## tetragonal K₂LaReN₄ (I4̄, tetragonal), (100)-oriented surface, 6.1 Å thick film
DFT (PBEsol) results
ionization potential: 2.80 eV

## monoclinic LiTlZnSe₂ (C2/m, monoclinic), (010)-oriented surface, 8.3 Å thick film
hybrid DFT (HSE06) results
ionization potential: 5.45 eV

## trigonal PoBiBr (P3m1, trigonal), 2D form, 1L
MS0 results
remark: doubtful
ionization potential: 5.34 eV

## tetragonal BaCuAs (I4₁md, tetragonal), (110)-oriented surface, 4.7 Å thick film
HISS results
ionization potential: 3.27 eV

## CsScCdCl6 (P312), (11-20) surface, 6.7 Å film
hybrid DFT (HSE06) results
ionization potential: 8.42 eV

## AgOF (C2/m), (010) surface, 4.8 Å film
DFT (PBEsol) results
ionization potential: 5.78 eV

## monoclinic Hf₃Zr₂S₅Se₅ (Cm, monoclinic), 2D form, 2 ML
sX-LDA results
remark: doubtful
ionization potential: 6.41 eV

## orthorhombic Na₂PtS₂ (Cmc2₁, orthorhombic), (100)-oriented surface, 3.6 Å thick film
r2SCAN+rVV10 results
ionization potential: 4.13 eV

## rhombohedral CdAt₂ (R3̄m, rhombohedral), 2D form, 2 ML
HSE06+D3 results
ionization potential: 6.34 eV

## monoclinic BiTaO₄ (Cm, monoclinic), (010)-oriented surface, 5.9 Å thick film
DFT (r2SCAN) results
ionization potential: 5.74 eV

## Sb2OS2 (Cmc21), (110) surface, 14.8 Å film
mTASK results
ionization potential: 5.74 eV

## Mg2GeSiO6 (P21/c), (010) surface, 7.6 Å film
DFT (r2SCAN) results
ionization potential: 6.64 eV